Task: estimate the DFT-r2SCAN result for LaCrO₄ (#15).
Answer: magnetic moment 0.17 μB per atom

Q: What does DFT-PBEsol give for MnTiVO₄ (#8) (+1.6% biaxial strain in the (010) plane)?
A: The magnetic moment is 0.39 μB per atom.

Task: estimate the DFT-PBEsol result for ZrRuMnAl (F-43m) (+1.6% uniaxial strain along [001]).
Answer: magnetic moment 0.49 μB per atom

Task: estimate the DFT-HSE06 result for CrTlF₆ (#148) (on the lattice of MoTlF6).
Answer: magnetic moment 0.12 μB per atom

Task: estimate the DFT-PBEsol result for Ni₁₀HgAu (#12) (+4.5% shear strain between [010] and [100]).
Answer: magnetic moment 0.41 μB per atom

Task: estimate the AM05 result for FeMoF₆ (#148) (on the lattice of CuMoF6).
Answer: magnetic moment 0.80 μB per atom

Q: What does HSE12s give for Fe2Rh8Zn2SnPb3 (I4/mmm) (+0.8% uniaxial strain along [001]) (remark: doubtful: the run may have ended in a false, metastable or unconverged electronic or spin state)?
A: The magnetic moment is 0.56 μB per atom.

Task: estimate the DFT (LDA) result for Ti₂Ag₃ (#129).
Answer: magnetic moment 0.09 μB per atom

Q: What does DFT-HSE06 give for MgMn₄SeTe₄ (#160)?
A: The magnetic moment is 2.00 μB per atom.

Q: What does OFR2 give for CoPdPt (#44)?
A: The magnetic moment is 0.89 μB per atom.

Task: estimate the DFT-r2SCAN result for FeH₃ (#221).
Answer: magnetic moment 0.19 μB per atom

Q: What does vdW-DF-cx give for Mn₂NiZn₃ (#123)?
A: The magnetic moment is 0.93 μB per atom.

Q: What does HSE06+D3(BJ) give for Ce₂GeCl₂ (#164) (at 2 GPa)?
A: The magnetic moment is 0.40 μB per atom.

Q: What does DFT-PBEsol give for V₄Mo₃Ni (#123)?
A: The magnetic moment is 0.06 μB per atom.

Q: What does MS-PBEl give for HfTaMo₂O₈ (#12)?
A: The magnetic moment is 0.42 μB per atom.

Q: What does optB88-vdW give for TlNiInF₆ (#149)?
A: The magnetic moment is 0.22 μB per atom.

Task: estimate the AM05+U+SOC result for La₆IrO₁₂ (#148).
Answer: magnetic moment 0.13 μB per atom

Q: What does rSCAN give for MnFePtNi (#99) (remark: not the ground state)?
A: The magnetic moment is 2.11 μB per atom.

Q: What does DFT-r2SCAN give for MoBr₃ (#221) (remark: not the ground state; doubtful: the run may have ended in a false, metastable or unconverged electronic or spin state)?
A: The magnetic moment is 0.00 μB per atom.

Task: estimate the TM result for Fe₂Si (#189).
Answer: magnetic moment 1.31 μB per atom

Task: estimate the TM result for Fe₂Pt₂PdNi₂ (#12).
Answer: magnetic moment 1.19 μB per atom

Task: estimate the DFT-r2SCAN result for Mn₄NiC₂As (#187) (+0.8% biaxial strain in the (11-20) plane).
Answer: magnetic moment 1.41 μB per atom

Task: estimate the DFT (LDA) result for MgFeIr (#74) (spins up-down-up-down).
Answer: magnetic moment 0.00 μB per atom

Task: estimate the DFT-PBEsol result for CrPt₄Pd₃ (#139).
Answer: magnetic moment 0.31 μB per atom